First-principles data

W2RhPt5 (Amm2) by r²SCAN => unscreened plasma frequency 3.81 eV, RMS Fermi velocity 5.03 ×10⁵ m/s, λ × ρ_0 18.3 ×10⁻¹⁶ Ω m², smallest intraband plasma frequency 2.42 eV, max. plasma freq. 4.36 eV, electrical resistivity times electron mean free path (ρ·λ) for transport along the best axis 14.0 ×10⁻¹⁶ Ω m²